Within GGA-PBEsol, B substituting for C in TiNbC2 (space group R-3m) (1 in 14) is found to have a substitution energy of 0.47 eV.
Te-site Se in MoSTe (space group P3̄m1, trigonal) (1 in 8) was studied in PET-MAD-S 1.6+D3(BJ) (machine-learned potential), where its substitution energy equals -0.85 eV.
Within DFT-LDA, Ga-site Zn (next to 1 Ga and 3 Se) in Ga₂SeS (space group P6̄m2, hexagonal) (1 in 16) (remark: doubtful: it includes the strain energy of another functional's geometry) is found to have a substitution energy of 0.90 eV.
Ru-site Fe in TaRu₃ (space group Pm3̄m, cubic) (1 in 24) was studied in GGA-PBE, where its substitution energy equals 0.24 eV.
Within GGA-PBE, Al-site Sn in SrAl₂Si₂ (space group P3̄m1, trigonal) (1 in 12) is found to have a substitution energy of 0.71 eV.
Within GGA-PBE, Pt-site Ag in Na₂Pt (space group Cmcm, orthorhombic) (under +1.5% of biaxial strain in the (10-10) plane, 1 in 8) is found to have a substitution energy of -0.24 eV.
Mo-site Sb in Mo₃InSe₃ (space group P6₃/m, hexagonal) (1 in 12) was studied in GGA-PBE (remark: doubtful), where its substitution energy equals 2.64 eV.
C-site O in Si₂CGe (space group Pmm2, orthorhombic) (1 in 8) was studied in vdW-DF-cx (remark: doubtful: it includes the strain energy of another functional's geometry), where its substitution energy equals -3.40 eV.
Within r²SCAN, Ga substituting for Mg in MgHg2STe2 (space group P3m1) (1 in 4) is found to have a substitution energy of 1.55 eV.
O-site N (6-fold site) in tetragonal perovskite strontium hafnium oxide (1 in 18) was studied in SevenNet-0 (machine-learned potential), where its substitution energy equals 4.94 eV.
Al-site In (site 1 of 2) in D022 vanadium trialuminide (1 in 27) was studied in GGA-PBE, where its substitution energy equals 1.24 eV.
Zn-site Be (next to 1 S and 3 Te) in Cd₃Zn₂S₄Te (space group Cm, monoclinic) (1 in 6) was studied in DFT-LDA, where its substitution energy equals -0.28 eV.
B-site Si in ScBSe₃ (space group I4̄m2, tetragonal) (under -1.5% of biaxial strain in the (001) plane (on the ordered crystal's own axes), 1 in 5) was studied in SevenNet-0 (machine-learned potential), where its substitution energy equals -1.18 eV.
Ta-site Pb (site 2 of 2) in Hf₂Ta₂NbC₅ (space group Cm, monoclinic) (1 in 6) was studied in r²SCAN, where its substitution energy equals 7.76 eV.
Ti-site Hf in A15 Ti₃Pt (1 in 24) was studied in GGA-PBEsol, where its substitution energy equals 0.26 eV.
Within GGA-PBEsol, Cd substituting for Sc (site 1 of 2) in Sc2TaNbO8 (space group P2) (1 in 4) is found to have a substitution energy of 8.32 eV.
Within SevenNet-l3i5 (machine-learned potential), Sr-site Y in fluorite-type strontium difluoride (1 in 8) is found to have a substitution energy of 1.30 eV.
Within GGA-PBE, Te-site P (site 1 of 2) in Cu₄SeTe₃ (space group P6̄m2, hexagonal) (1 in 12) (remark: doubtful: it includes the strain energy of another functional's geometry) is found to have a substitution energy of 0.40 eV.
N substituting for C (next to 3 Hf and 3 Ti) in Hf3TiC4 (space group R-3m) (1 in 16) was studied in GGA-PBE, where its substitution energy equals -1.98 eV.
Ga-site Ge (next to 1 Ga, 2 Se and 1 Te) in Ga₃Te₂Se (space group C2/m, monoclinic) (1 in 18) was studied in GGA-PBE (remark: doubtful: it includes the strain energy of another functional's geometry), where its substitution energy equals 1.21 eV.
Sn substituting for In in InGa3Se3S (space group P3m1) (1 in 4) was studied in PBE+D3 (remark: doubtful: it includes the strain energy of another functional's geometry), where its substitution energy equals 1.01 eV.
Within GGA-PBEsol, Si substituting for Al in B2 RuAl (space group Pm-3m) (1 in 16) is found to have a substitution energy of -0.62 eV.
Ge-site Sb in lithium orthogermanate (space group Cmcm, orthorhombic) (1 in 4) was studied in GGA-PBE (remark: doubtful: it includes the strain energy of another functional's geometry), where its substitution energy equals 2.50 eV.
Ni substituting for Co in fluorite-type CoSi2 (space group Fm-3m) (1 in 8) was studied in MACE-MPA-0 (machine-learned potential), where its substitution energy equals 0.15 eV.